Computed values

monoclinic Ba4GeBr4 in No. 12, (001)-oriented surface, 10.0 Å film by PBEsol -> conduction band minimum below the vacuum level 2.65 eV
tetragonal RbNa2NiO2 in No. 139, (100)-oriented surface, 6.9 Å film by HISS (remark: doubtful: this k-mesh is coarse for a metal) -> conduction band minimum below the vacuum level 1.51 eV
monoclinic K2MgGeS4 in No. 5, (100)-oriented surface, 3.5 Å film by HISS+SOC -> conduction band minimum below the vacuum level 2.87 eV
CsLiPbSe2, (001) slab, about 10 Å thick (on the ordered crystal's own axes), with K for the outermost Cs by PBEsol -> conduction band minimum below the vacuum level 2.67 eV
monoclinic Ga2SSe2 in No. 8, (010)-oriented surface, 9.4 Å film by PBEsol -> conduction band minimum below the vacuum level 4.03 eV
cubic Cs2NaScH6 in No. 225, (110)-oriented surface, 6.3 Å film by r2SCAN -> conduction band minimum below the vacuum level 1.32 eV
monoclinic CuC4N2H4Cl2 in No. 12, 2D form, 2 layers by BEEF-vdW -> conduction band minimum below the vacuum level 5.30 eV
tetragonal PbCdZn2Se4 in No. 82, (100)-oriented surface, 15.3 Å film by HISS -> conduction band minimum below the vacuum level 3.43 eV
monoclinic TaNbO5 in No. 11, (010)-oriented surface, 9.6 Å film by PBEsol -> conduction band minimum below the vacuum level 4.12 eV
orthorhombic SnGeTe2 in No. 43, (100)-oriented surface, 15.1 Å film by HSE06 -> conduction band minimum below the vacuum level 4.14 eV
CaZn2Sb2 in Amm2, (110) surface, 12.2 Å film by r2SCAN (remark: doubtful: the cells may differ in a second way, such as a distortion that only some of them made, so their differences needn't come from the stated change) -> conduction band minimum below the vacuum level 3.67 eV
rhombohedral MgLuAlO4 in No. 160, (11-20)-oriented surface, 8.4 Å film by r²SCAN+D3(BJ) -> conduction band minimum below the vacuum level 1.67 eV
monoclinic CuAlSeTe in No. 9, (010)-oriented surface, 4.1 Å film by PBEsol -> conduction band minimum below the vacuum level 3.51 eV
orthorhombic InAlS2 in No. 46, (010)-oriented surface, 4.5 Å film by LDA -> conduction band minimum below the vacuum level 3.66 eV
GeSi4 in I41/amd, (001) surface, 6.8 Å film, hydrogen-capped by LAK -> conduction band minimum below the vacuum level 3.32 eV
K3Na3Bi2 in P3m1, (11-20) surface, 14.1 Å film by r2SCAN -> conduction band minimum below the vacuum level 2.40 eV